Simulation summary

Task: estimate the r²SCAN+rVV10, against HSE06's band edges result for As on Se's site in Ag2MgGeSe4 (space group I-4).
Answer: deepest defect transition level, from the nearer of the VBM and CBM 0.67 eV, donor ionisation energy (E_C − E_D) 1.36 eV and dopant acceptor ionisation energy from the valence-band edge 0.91 eV

Task: estimate the r²SCAN+rVV10 result for the (01-12) CuTe2Y surface (space group P3m1).
Answer: surface formation energy 0.49 J m-2

Task: estimate the r2SCAN result for the (011) surface of CoNi (space group Pmma).
Answer: surface formation energy 2.41 J m-2

Task: estimate the HSE06+D3 result for a neutral Se vacancy in Sr3Bi2Se6 (space group Cmcm).
Answer: change in net magnetic moment per vacancy 0.00 μB

Task: estimate the HSE06 result for a Vac(O)^{0} center in indium disilicate (space group C2/m) (O-rich limit).
Answer: ΔE_f 5.23 eV

Task: estimate the r²SCANh result for YHg8Zn7O16 (space group C2/m).
Answer: crystal density 9.03 g cm⁻³ and formation energy ΔE_cp relative to the most competing phases 104 meV/atom

Q: What does r2SCAN give for LuZrN2 (space group R-3m)?
A: The crystal density is 9.74 g cm⁻³, the formation energy ΔE_cp relative to the most competing phases is -1 meV/atom, the cohesive energy per atom is 6.92 eV per atom and the total DOS at the Fermi energy is 0.24 per eV per atom.

Task: estimate the RPBE against the same mixture relaxed again result for Au5Li6Na (space group Immm) (compare: mixture).
Answer: RPBE energy relative to the mixture of competing phases 14 meV/atom